amorphous oxide of Ga and Zn in the atomic ratio 1:5, Zn atom (bonded to 4 O at 1.93 to 2.12 Å), quenched structure 4, no defects
functional: LAK on r2SCAN geometries
remark: such values missed their lab check; a learned potential made the glass
⁶⁷Zn quadrupolar coupling constant C_Q: 19.0 MHz

amorphous oxide of Ga and Zn in the atomic ratio 1:2, Zn atom (bonded to 4 O at 1.90 to 2.04 Å), quenched structure 4, no defects
functional: r2SCAN with semicore states
remark: such values missed their lab check; a learned potential made the glass; the sign means little, as η is near 1
⁶⁷Zn quadrupolar coupling constant C_Q: 23.9 MHz

amorphous oxide of In and Zn in the atomic ratio 1:5, Zn atom (bonded to 4 O; 3.19 Å from the defect) at an O vacancy holding one H (charge -1; as H on metal; the missing O was bonded to 2 In and 2 Zn; nearest metals Zn at 1.8 Å, In at 2.3 Å, In at 2.4 Å, Zn at 2.7 Å and Zn at 3.6 Å)
functional: r²SCAN
remark: such values missed their lab check; a learned potential made the glass; it may ionize in a larger cell; metals trap two of the electrons, and in HSE06 such forms are almost never as stable as charge +1
⁶⁷Zn quadrupolar coupling constant C_Q: -18.1 MHz
asymmetry η_Q of the quadrupole coupling tensor: 0.46

amorphous oxide of In and Zn in the atomic ratio 1:2, Zn atom (neighbours O at 1.96, 1.98, 2.12 and 2.23 Å; H at 1.81 Å; nearest metal Zn at 2.68 Å; 1.81 Å from the defect) at an O vacancy with one H 4.2 Å away (charge -1; as H on metal; the missing O was bonded to 2 In and 2 Zn; the metals nearest to the vacant site are In at 1.6 Å, Zn at 2.0 Å, Zn at 2.5 Å, In at 3.1 Å and Zn at 3.3 Å)
functional: HSE06 on r2SCAN geometries
remark: such values missed their lab check; a learned potential made the glass; it may ionize in a larger cell; metals trap two of the electrons, and in HSE06 such forms are almost never as stable as charge +1
⁶⁷Zn quadrupolar coupling constant C_Q: -18.2 MHz
asymmetry η_Q of the quadrupole coupling tensor: 0.40

a-In–Ga–Zn–O with cation ratio In:Ga:Zn = 2:1:2, Zn atom (bonded to 5 O; to 4 O without the defect; 2.68 Å from the defect) at interstitial H (charge -1; as a hydroxyl; nearest metals In at 2.7 Å, Zn at 2.7 Å, Zn at 2.7 Å, Ga at 2.9 Å and Zn at 3.0 Å)
functional: LAK on r2SCAN geometries
remark: such values missed their lab check; a learned potential made the glass; metals trap two of the electrons, and in HSE06 such forms are almost never as stable as charge +1; includes a lasting rearrangement of the glass
⁶⁷Zn quadrupolar coupling constant C_Q: 27.9 MHz

amorphous oxide of In and Zn in the atomic ratio 2:1, Zn atom (bonded to 4 O; 3.97 Å from the defect) at an O vacancy (charge +2; the missing O was bonded to 3 In and 1 Zn; nearest metals Zn at 2.1 Å, In at 2.4 Å, In at 2.5 Å, In at 3.0 Å and Zn at 3.7 Å)
functional: HSE06 on r2SCAN geometries
remark: such values missed their lab check; a learned potential made the glass; includes a lasting rearrangement of the glass
⁶⁷Zn quadrupolar coupling constant C_Q: 24.5 MHz

amorphous In-Ga-Zn oxide (In:Ga:Zn = 5:1:6), Zn atom (bonded to 5 O; 3.32 Å from the defect) at interstitial H (charge -1; as H on metal; nearest metals Zn at 1.7 Å, In at 1.9 Å, Zn at 2.2 Å, Zn at 3.3 Å and Zn at 3.3 Å)
functional: HSE06 on r2SCAN geometries
remark: such values missed their lab check; a learned potential made the glass; usually not the lowest form at this charge
⁶⁷Zn quadrupolar coupling constant C_Q: -26.1 MHz

a-In–Ga–Zn–O with cation ratio In:Ga:Zn = 1:3:6, Zn atom (bonded to 4 O at 1.88 to 2.00 Å), quenched structure 5, no defects
functional: r2SCAN with semicore states
remark: such values missed their lab check; a learned potential made the glass
⁶⁷Zn quadrupolar coupling constant C_Q: -18.3 MHz

amorphous oxide of In and Zn in the atomic ratio 1:3, Zn atom (bonded to 4 O at 1.91 to 2.07 Å), quenched structure 5, no defects
functional: LAK on r2SCAN geometries
remark: such values missed their lab check; a learned potential made the glass; the sign means little, as η is near 1
⁶⁷Zn quadrupolar coupling constant C_Q: 13.2 MHz

amorphous oxide of Ga and Zn in the atomic ratio 1:1, Zn atom (bonded to 4 O; to 3 O without the defect; 2.55 Å from the defect) at interstitial H (charge -1; as a hydroxyl; nearest metals Zn at 2.4 Å, Zn at 2.4 Å, Zn at 2.5 Å, Zn at 2.6 Å and Ga at 2.7 Å)
functional: HSE06 on r2SCAN geometries
remark: such values missed their lab check; a learned potential made the glass; metals trap two of the electrons; includes a lasting rearrangement of the glass
⁶⁷Zn quadrupolar coupling constant C_Q: -28.9 MHz

amorphous Ga-Zn oxide (Ga:Zn = 2:1), Zn atom (bonded to 4 O; 3.58 Å from the defect) at an O vacancy (charge +2; the missing O was bonded to 3 Ga; nearest metals Ga at 2.5 Å, Ga at 3.3 Å, Zn at 3.3 Å, Zn at 3.4 Å and Ga at 3.5 Å)
functional: HSE06 on r2SCAN geometries
remark: such values missed their lab check; a learned potential made the glass; includes a lasting rearrangement of the glass
⁶⁷Zn quadrupolar coupling constant C_Q: -22.7 MHz

a-InGaZnO4 cooled at a rate of 3 × 10¹² K/s, Zn atom (bonded to 5 O; 3.84 Å from the defect) at an O vacancy holding one H (charge -1; as H on metal; the missing O was bonded to 1 In, 1 Ga and 1 Zn; nearest metals Ga at 1.6 Å, In at 1.9 Å, Zn at 1.9 Å, Ga at 3.2 Å and In at 3.5 Å)
functional: LAK on r2SCAN geometries
remark: such values missed their lab check; a learned potential made the glass; metals trap two of the electrons, and in HSE06 such forms are almost never as stable as charge +1; includes a lasting rearrangement of the glass
⁶⁷Zn quadrupolar coupling constant C_Q: -36.1 MHz

a-In–Ga–Zn–O with cation ratio In:Ga:Zn = 2:3:1, Zn atom (bonded to 4 O at 1.94 to 2.12 Å), quenched structure 3, no defects
functional: r2SCAN with semicore states
remark: such values missed their lab check; a learned potential made the glass
⁶⁷Zn quadrupolar coupling constant C_Q: 22.8 MHz

a-In–Ga–Zn–O with cation ratio In:Ga:Zn = 1:1:4, Zn atom (bonded to 4 O; 3.20 Å from the defect) at an O vacancy with one H 3.0 Å away (charge -1; as H on metal; the missing O was bonded to 1 In and 2 Zn; the metals nearest to the vacant site are In at 1.5 Å, Zn at 1.7 Å, Zn at 2.6 Å, Ga at 3.1 Å and Zn at 3.1 Å)
functional: r²SCAN
remark: such values missed their lab check; a learned potential made the glass; metals trap two of the electrons, and in HSE06 such forms are almost never as stable as charge +1
⁶⁷Zn quadrupolar coupling constant C_Q: -24.8 MHz
asymmetry η_Q of the quadrupole coupling tensor: 0.75

amorphous In-Zn oxide (In:Zn = 1:1), Zn atom (bonded to 4 O; 3.99 Å from the defect) at an O vacancy (charge +2; the missing O was bonded to 4 In; nearest metals In at 2.6 Å, In at 2.7 Å, In at 2.7 Å, In at 2.8 Å and Zn at 3.4 Å)
functional: HSE06 on r2SCAN geometries
remark: such values missed their lab check; a learned potential made the glass; includes a lasting rearrangement of the glass; the sign means little, as η is near 1
⁶⁷Zn quadrupolar coupling constant C_Q: 19.7 MHz

amorphous In-Ga-Zn oxide (In:Ga:Zn = 2:1:3), Zn atom (bonded to 4 O; 3.60 Å from the defect) at an O vacancy holding one H (charge -1; as H on metal; the missing O was bonded to 3 In and 1 Zn; nearest metals In at 2.0 Å, Zn at 2.4 Å, In at 2.4 Å, In at 2.5 Å and Zn at 2.9 Å)
functional: HSE06 on r2SCAN geometries
remark: such values missed their lab check; a learned potential made the glass; metals trap two of the electrons, and in HSE06 such forms are almost never as stable as charge +1; includes a lasting rearrangement of the glass; the sign means little, as η is near 1
⁶⁷Zn quadrupolar coupling constant C_Q: -18.7 MHz

a-In–Ga–Zn–O with cation ratio In:Ga:Zn = 4:1:1, Zn atom (bonded to 4 O; to 5 O without the defect; 3.96 Å from the defect) at an O vacancy (charge +2; the missing O was bonded to 2 In and 1 Ga; nearest metals In at 2.0 Å, Ga at 2.1 Å, In at 2.7 Å, Zn at 3.1 Å and Ga at 3.1 Å)
functional: HSE06 on r2SCAN geometries
remark: such values missed their lab check; a learned potential made the glass; the sign means little, as η is near 1
⁶⁷Zn quadrupolar coupling constant C_Q: -15.6 MHz

amorphous oxide of In and Zn in the atomic ratio 5:1, Zn atom (bonded to 4 O at 1.91 to 2.04 Å), quenched structure 4, no defects
functional: r2SCAN with semicore states
remark: such values missed their lab check; a learned potential made the glass
⁶⁷Zn quadrupolar coupling constant C_Q: 29.0 MHz

a-In–Ga–Zn–O with cation ratio In:Ga:Zn = 1:3:2, Zn atom (bonded to 4 O; 2.85 Å from the defect) at an O vacancy holding two H (charge +2; as one H on metal and a hydroxyl; the missing O was bonded to 1 Ga and 3 Zn; nearest metals Zn at 1.8 Å, Zn at 1.9 Å, Ga at 2.2 Å, Zn at 2.9 Å and Ga at 3.3 Å)
functional: LAK on r2SCAN geometries
remark: such values missed their lab check; a learned potential made the glass
⁶⁷Zn quadrupolar coupling constant C_Q: 35.6 MHz

a-In–Ga–Zn–O with cation ratio In:Ga:Zn = 5:1:3, Zn atom (bonded to 3 O and 1 H; to 4 O without the defect; 1.73 Å from the defect) at an O vacancy holding two H (charge 0; as two H on metals; the missing O was bonded to 2 In and 2 Zn; nearest metals In at 2.1 Å, Zn at 2.3 Å, In at 2.4 Å, Zn at 2.6 Å and Zn at 3.7 Å)
functional: HSE06 on r2SCAN geometries
remark: such values missed their lab check; a learned potential made the glass
⁶⁷Zn quadrupolar coupling constant C_Q: -38.1 MHz

amorphous Ga-Zn oxide (Ga:Zn = 5:1), Zn atom (bonded to 5 O; to 4 O without the defect; 3.19 Å from the defect) at interstitial H (charge -1; as a hydroxyl; nearest metals Ga at 2.3 Å, Zn at 2.4 Å, Ga at 2.6 Å, Ga at 3.1 Å and Zn at 3.2 Å)
functional: r²SCAN
remark: such values missed their lab check; a learned potential made the glass; metals trap two of the electrons
⁶⁷Zn quadrupolar coupling constant C_Q: 13.3 MHz
asymmetry η_Q of the quadrupole coupling tensor: 0.67